First-principles data

Crystal  Symmetry  System  Functional  Result
GeAs₃Se₆  #146  wavelength: 2070, thickness: 10  r²SCAN  yellowness b* -1; chroma C* 3; share of sunlight that a flat surface absorbs 66 %; transmittance of daylight through a film 10 nm thick 41 %; width of the hyperbolic range of photon energy 0.00 eV; contrast of the reflectance between polarisations at 2070 nm 24 points
Sc₂Zr₃N₄  #164  wavelength: 633, thickness: 10  PBEsol  yellowness b* 18; chroma C* 20; share of sunlight that a flat surface absorbs 46 %; transmittance of daylight through a film 10 nm thick 55 %; width of the hyperbolic range of photon energy 0.00 eV; contrast of the reflectance between polarisations at 633 nm 22 points
scandium monotelluride (ScTe)  #194  wavelength: 555, thickness: 200  PBEsol  yellowness b* 1; chroma C* 9; share of sunlight that a flat surface absorbs 51 %; transmittance of daylight through a film 200 nm thick 0.00 %; width of the hyperbolic range of photon energy 0.00 eV; contrast of the reflectance between polarisations at 555 nm 7 points
kotulskite (palladium monotelluride)  #194  -  r²SCAN  yellowness b* 13; ratio of the second-greatest to the greatest of the three principal plasma energies 0.76; contrast of the reflectance between polarisations at 800 nm 14 points
Sc5S7  C2/m  wavelength: 633, thickness: 10  PBEsol  yellowness b* -9; chroma C* 9; share of sunlight that a flat surface absorbs 70 %; transmittance of daylight through a film 10 nm thick 61 %; width of the hyperbolic range of photon energy 0.47 eV; contrast of the reflectance between polarisations at 633 nm 5 points
SrPtIn  #62  wavelength: 827, thickness: 10  r²SCAN  yellowness b* -6; chroma C* 10; share of sunlight that a flat surface absorbs 43 %; transmittance of daylight through a film 10 nm thick 38 %; width of the hyperbolic range of photon energy 0.00 eV; contrast of the reflectance between polarisations at 827 nm 13 points
V₁₀Ge₃Si₃  #42  wavelength: 800, thickness: 10  r²SCAN  yellowness b* 3; chroma C* 3; share of sunlight that a flat surface absorbs 42 %; transmittance of daylight through a film 10 nm thick 20 %; width of the hyperbolic range of photon energy 0.00 eV; contrast of the reflectance between polarisations at 800 nm 1 points
Ti₄NbIn₃  #139  wavelength: 633, thickness: 10  r²SCAN  yellowness b* 6; chroma C* 6; share of sunlight that a flat surface absorbs 43 %; transmittance of daylight through a film 10 nm thick 19 %; width of the hyperbolic range of photon energy 0.00 eV; contrast of the reflectance between polarisations at 633 nm 2 points
Zr5Al3N  P63/mcm  wavelength: 920, thickness: 10  r²SCAN  yellowness b* 3; chroma C* 3; share of sunlight that a flat surface absorbs 44 %; transmittance of daylight through a film 10 nm thick 26 %; width of the hyperbolic range of photon energy 0.00 eV; contrast of the reflectance between polarisations at 920 nm 1 points
Bi₃AsSe₂  #15  wavelength: 555, thickness: 200  PBEsol  yellowness b* -1; chroma C* 1; share of sunlight that a flat surface absorbs 21 %; transmittance of daylight through a film 200 nm thick 0.00 %; width of the hyperbolic range of photon energy 0.00 eV; contrast of the reflectance between polarisations at 555 nm 5 points
Pt2Si  I4/mmm  wavelength: 633, thickness: 10  r²SCAN  yellowness b* 3; chroma C* 4; share of sunlight that a flat surface absorbs 33 %; transmittance of daylight through a film 10 nm thick 27 %; width of the hyperbolic range of photon energy 0.00 eV; contrast of the reflectance between polarisations at 633 nm 21 points
Pd₂InAl  #123  wavelength: 555, thickness: 200  PBEsol  yellowness b* 1; chroma C* 3; share of sunlight that a flat surface absorbs 34 %; transmittance of daylight through a film 200 nm thick 0.00 %; width of the hyperbolic range of photon energy 0.00 eV; contrast of the reflectance between polarisations at 555 nm 15 points
TaNb₂B₂  #127  wavelength: 633, thickness: 10  r²SCAN  yellowness b* 2; chroma C* 2; share of sunlight that a flat surface absorbs 43 %; transmittance of daylight through a film 10 nm thick 19 %; width of the hyperbolic range of photon energy 0.00 eV; contrast of the reflectance between polarisations at 633 nm 9 points
La₃SiN  #62  wavelength: 1550, thickness: 10  PBEsol  yellowness b* 6; chroma C* 6; share of sunlight that a flat surface absorbs 47 %; transmittance of daylight through a film 10 nm thick 30 %; width of the hyperbolic range of photon energy 0.00 eV; contrast of the reflectance between polarisations at 1550 nm 6 points
Tb2GeSi  Amm2  wavelength: 633, thickness: 10  PBEsol  yellowness b* -3; chroma C* 3; share of sunlight that a flat surface absorbs 52 %; transmittance of daylight through a film 10 nm thick 27 %; width of the hyperbolic range of photon energy 0.42 eV; contrast of the reflectance between polarisations at 633 nm 8 points
Zr₅Si₃N  #193  wavelength: 920, thickness: 10  r²SCAN  yellowness b* 0.0; chroma C* 1; share of sunlight that a flat surface absorbs 50 %; transmittance of daylight through a film 10 nm thick 24 %; width of the hyperbolic range of photon energy 0.00 eV; contrast of the reflectance between polarisations at 920 nm 3 points
IrAl₅  #140  wavelength: 633, thickness: 10  r²SCAN  yellowness b* 1; chroma C* 1; share of sunlight that a flat surface absorbs 48 %; transmittance of daylight through a film 10 nm thick 18 %; width of the hyperbolic range of photon energy 0.00 eV; contrast of the reflectance between polarisations at 633 nm 8 points
MoFe₂B₄  #71  wavelength: 633, thickness: 10  r²SCAN  yellowness b* 2; chroma C* 2; share of sunlight that a flat surface absorbs 44 %; transmittance of daylight through a film 10 nm thick 19 %
MnP-type platinum monogermanide  -  wavelength: 1064, thickness: 10  r²SCAN  yellowness b* -5; chroma C* 5; share of sunlight that a flat surface absorbs 46 %; transmittance of daylight through a film 10 nm thick 22 %; width of the hyperbolic range of photon energy 0.00 eV; contrast of the reflectance between polarisations at 1064 nm 18 points
Chevrel-phase NdMo₆S₈  -  wavelength: 633, thickness: 10  r²SCAN+rVV10  yellowness b* 3; chroma C* 3; share of sunlight that a flat surface absorbs 60 %; transmittance of daylight through a film 10 nm thick 27 %; width of the hyperbolic range of photon energy 0.00 eV; contrast of the reflectance between polarisations at 633 nm 3 points
RbHf₂Se₆  #71  wavelength: 633, thickness: 10  r²SCAN+rVV10  yellowness b* 14; chroma C* 14; share of sunlight that a flat surface absorbs 59 %; transmittance of daylight through a film 10 nm thick 69 %; width of the hyperbolic range of photon energy 1.90 eV; contrast of the reflectance between polarisations at 633 nm 41 points
HfTa3C4  Cmmm  wavelength: 633, thickness: 10  PBEsol  yellowness b* 17; chroma C* 20; share of sunlight that a flat surface absorbs 38 %; transmittance of daylight through a film 10 nm thick 52 %; width of the hyperbolic range of photon energy 0.00 eV; contrast of the reflectance between polarisations at 633 nm 2 points
MnP-type nickel monosilicide  #62  wavelength: 555, thickness: 10  PBEsol  yellowness b* 6; chroma C* 6; share of sunlight that a flat surface absorbs 46 %; transmittance of daylight through a film 10 nm thick 21.4 %; width of the hyperbolic range of photon energy 0.00 eV; contrast of the reflectance between polarisations at 555 nm 3 points
V₃Fe  #223  wavelength: 633, thickness: 10  PBEsol  yellowness b* 3; chroma C* 3; share of sunlight that a flat surface absorbs 31 %; transmittance of daylight through a film 10 nm thick 10 %; width of the hyperbolic range of photon energy 0.00 eV; contrast of the reflectance between polarisations at 633 nm 0 points
Zr₆MnTe₂  #189  wavelength: 633, thickness: 10  r²SCAN  yellowness b* 5; chroma C* 5; share of sunlight that a flat surface absorbs 43 %; transmittance of daylight through a film 10 nm thick 22 %; width of the hyperbolic range of photon energy 0.00 eV; contrast of the reflectance between polarisations at 633 nm 6 points
CuAl2-type Ta2Ni  I4/mcm  wavelength: 633, thickness: 10  r²SCAN  yellowness b* 7; chroma C* 7; share of sunlight that a flat surface absorbs 39 %; transmittance of daylight through a film 10 nm thick 19 %; width of the hyperbolic range of photon energy 0.00 eV; contrast of the reflectance between polarisations at 633 nm 4 points
Cu₂TeSe₂  #12  wavelength: 555, thickness: 200  PBEsol  yellowness b* 3; chroma C* 3; share of sunlight that a flat surface absorbs 43 %; transmittance of daylight through a film 200 nm thick 0.00 %; width of the hyperbolic range of photon energy 1.07 eV; contrast of the reflectance between polarisations at 555 nm 51 points
La2Te  I4/mmm  wavelength: 633, thickness: 10  PBEsol  yellowness b* 25; chroma C* 25; share of sunlight that a flat surface absorbs 41 %; transmittance of daylight through a film 10 nm thick 45 %; width of the hyperbolic range of photon energy 0.00 eV; contrast of the reflectance between polarisations at 633 nm 15 points
Zr2CuSb3  P-4m2  wavelength: 830, thickness: 10  r²SCAN+rVV10  yellowness b* 0.0; chroma C* 2; share of sunlight that a flat surface absorbs 49 %; transmittance of daylight through a film 10 nm thick 31 %; width of the hyperbolic range of photon energy 0.05 eV; contrast of the reflectance between polarisations at 830 nm 6 points
HfTaNi6  P-6m2  wavelength: 1240, thickness: 10  r²SCAN  yellowness b* -4; chroma C* 4; share of sunlight that a flat surface absorbs 41 %; transmittance of daylight through a film 10 nm thick 12 %; width of the hyperbolic range of photon energy 0.11 eV; contrast of the reflectance between polarisations at 1240 nm 9 points
Nb₃Pd  #65  wavelength: 555, thickness: 200  PBEsol  yellowness b* 5; chroma C* 6; share of sunlight that a flat surface absorbs 31 %; transmittance of daylight through a film 200 nm thick 0.00 %; width of the hyperbolic range of photon energy 0.00 eV; contrast of the reflectance between polarisations at 555 nm 3 points
Zr5Sn3  P63/mcm  wavelength: 1550, thickness: 10  PBEsol  yellowness b* 7; chroma C* 7; share of sunlight that a flat surface absorbs 47 %; transmittance of daylight through a film 10 nm thick 24 %; width of the hyperbolic range of photon energy 0.00 eV; contrast of the reflectance between polarisations at 1550 nm 13 points